Simulation summary

Compound  Symmetry  Case  Functional  Remark  Result
FeSi-type RuSi  -  -  an optimally tuned hybrid (PBE-based)  -  tuned fraction of short-range exact exchange 4.7 %; Wannier function spread (tuning orbital) 3.82 Å²
Mg9In14GeS32(1-10)  P1  -  r2SCAN  -  γ_surf 0.50 J/m^2
Re3Ni2Ir intermetallic  Pmma  -  r2SCAN  -  mean E_vac for a set of vacancies 2.15 eV
Mn3Nb8O16  Pmna  -  r2SCAN+U  the magnetic order is undecided  total magnetic moment per atom 0.53 μ_B/atom
Ba6CdNi2W3O18  P-3m1  -  r2SCAN  -  highest magnetic moment on any atom 1.68 Bohr magnetons; volume magnetization μ0M 0.00 T; energy change from FM to the most stable non-FM ordering -10 meV per magnetic atom
lead platinum zirconium oxide Pb16PtZr16O47  P1  (110) surface  r2SCAN  may be polar  γ_surf 0.89 J/m^2
Fe2Mo3O12  P-1  -  r2SCAN+U+rVV10  -  mass density 3.98 g/cm^3; energy above the lowest-energy combination of other phases 33 meV atom⁻¹
calcium bismuth oxide CaBi2O6  P-31m  -  r2SCAN+rVV10  -  volume per atom 14.5 A^3/atom